Computed values

Compound, Symmetry, Case, Functional, Remark, Result, experiment
α-Ga₂O₃, -, "biaxial ε∥ = -2.4%, (101̄0) plane", HSE06, doubtful, hole effective mass mh* harmonically averaged over directions 1.378 m_0, -
Zn₂HgS₂Te, No. 119, 3 GPa, LMBJ, -, hole effective mass mh* harmonically averaged over directions 0.357 m_0, -
Al₈P₄As₃Sb, No. 156, -, TASK, -, hole effective mass mh* harmonically averaged over directions 0.302 m_0, -
orthorhombic SrSnO3, Pnma, -, r2SCAN, doubtful, hole effective mass mh* harmonically averaged over directions 1.877 m_0, -
copper mercury scandium telluride (CuHgScTe₃), No. 8, -, TASK, doubtful, hole effective mass mh* harmonically averaged over directions 0.487 m_0, -
C₇H₅P, No. 7, -, r2SCAN, -, hole effective mass mh* harmonically averaged over directions 3.241 m_0, -
BeHg₃Te₃S, No. 160, -, r2SCAN, -, hole effective mass mh* harmonically averaged over directions 0.167 m_0, -
CdPb₃Se₂Te₂, No. 160, -, PBEsol, -, hole effective mass mh* harmonically averaged over directions 0.275 m_0, -
zinc gallium selenide (Zn₃Ga₂Se₆), No. 146, "biaxial ε∥ = -1%, (101̄0) plane", PBEsol, -, hole effective mass mh* harmonically averaged over directions 0.711 m_0; energy relative to the unstrained structure 1.524 meV per atom; mean in-plane normal stress in the tension-positive convention -0.940 GPa, -
gallium aluminum nitride (GaAlN₂), No. 29, -, r2SCAN, -, hole effective mass mh* harmonically averaged over directions 0.651 m_0, -
wurtzite BeO, -, -, r2SCAN, -, hole effective mass mh* harmonically averaged over directions 0.994 m_0, -
silver aluminum gallium sulfide (Ag₃AlGa₂S₆), No. 159, uniaxial strain ε = +1.6% along [112̄0], SG4, -, hole effective mass mh* harmonically averaged over directions 0.616 m_0, -
rubidium silver gold hydride (Rb₂AgAuH₆), No. 139, -, WC, -, hole effective mass mh* harmonically averaged over directions 0.314 m_0; arithmetic mean of the Voigt and Reuss shear moduli 11.80 GPa; VRH-averaged elastic modulus E 28.43 GPa; C11 31.62 GPa; C12 4.14 GPa, -
zinc sulfide (ZnS), No. 156, "biaxial ε∥ = -2%, (101̄0) plane", r2SCAN, -, hole effective mass mh* harmonically averaged over directions 0.439 m_0; energy relative to the unstrained structure 7.381 meV per atom; mean in-plane normal stress in the tension-positive convention -2.959 GPa, "unstrained ZnS (phase not stated): hole mass = 0.58 m_e (300 K, zincblende and wurtzite not distinguished)"
C16H24Br4CuN2, C2, on the lattice of C16H24Cl4CuN2, rVV10, -, hole effective mass mh* harmonically averaged over directions 4.347 m_0; max. atomic spin moment ms 0.424 μB, -
InSbSe₃, No. 156, -, r2SCAN+D3(BJ), -, hole effective mass mh* harmonically averaged over directions 0.544 m_0, -
MgCd2Hg2Te5, Imm2, -, PBEsol, doubtful: the gap is so narrow that the bands may be inverted, hole effective mass mh* harmonically averaged over directions 0.084 m_0, -
Li₂SnGeS₄, No. 8, -, SCAN+rVV10, -, hole effective mass mh* harmonically averaged over directions 0.790 m_0, -
MgB4, Pnma, +3.6% biaxial strain in the (001) plane, MS-PBEl, doubtful: the gap is so narrow that the bands may be inverted, hole effective mass mh* harmonically averaged over directions 0.153 m_0, -
C₁₂H₁₂N₂Te₂, No. 2, 2 GPa, TASK, -, hole effective mass mh* harmonically averaged over directions 0.981 m_0, -
Hg₃PbS₂Se₂, No. 35, -, r2SCAN, -, hole effective mass mh* harmonically averaged over directions 1.313 m_0; median energy of optical transitions 3.679 eV, -
Pb2LiCuS2F2, P-4m2, -, PBEsol, doubtful, hole effective mass mh* harmonically averaged over directions 1.203 m_0, -
tetragonal scheelite BiVO₄, No. 88, "biaxial ε∥ = -0.8%, (001) plane", r2SCAN, -, hole effective mass mh* harmonically averaged over directions 1.201 m_0; energy relative to the unstrained structure 1.196 meV per atom; mean in-plane normal stress in the tension-positive convention -1.900 GPa, -
In₃Al₅PAs₇, No. 6, -, rSCAN, -, hole effective mass mh* harmonically averaged over directions 0.234 m_0; median energy of optical transitions 4.529 eV, -
C₁₄H₁₄I₂N₂OZn, No. 2, -, r2SCAN+D3(BJ)-ATM, doubtful, hole effective mass mh* harmonically averaged over directions 2.801 m_0, -
SiO₂, No. 14, "biaxial ε∥ = -0.75%, (100) plane", r2SCAN, -, hole effective mass mh* harmonically averaged over directions 2.481 m_0; energy relative to the unstrained structure -0.028 meV per atom; mean in-plane normal stress in the tension-positive convention -0.277 GPa, -
Al2Hf2O7, C2/m, -, BLYP, -, hole effective mass mh* harmonically averaged over directions 1.704 m_0, -
lithium neodymium selenide (LiNdSe₂), No. 166, -, r2SCAN, -, hole effective mass mh* harmonically averaged over directions 0.729 m_0; arithmetic mean of the Voigt and Reuss shear moduli 19.51 GPa; VRH-averaged elastic modulus E 50.12 GPa; C11 74.27 GPa; C12 16.91 GPa; C13 27.36 GPa, -
PbMg₅Se₄Te₂, No. 156, -, r2SCAN, -, hole effective mass mh* harmonically averaged over directions 0.554 m_0, -
Ge₂TiCl₇F, No. 8, -, r2SCAN+rVV10, doubtful, hole effective mass mh* harmonically averaged over directions 2.156 m_0, -
C8H26Al2N4, P-1, at 3 GPa, LDA, -, hole effective mass mh* harmonically averaged over directions 3.008 m_0, -
ZrSnSe2S2, P-4, at 1.5 GPa, PBEsol, doubtful, hole effective mass mh* harmonically averaged over directions 1.153 m_0, -